First-principles data

Compound & Space group & Functional & Remark & Calculated direct band gap [eV] \\
\hline
titanium disulfide & #164 & r2SCAN+rVV10 & doubtful: the gap is so narrow that the bands may be crossed or inverted & 0.606 \\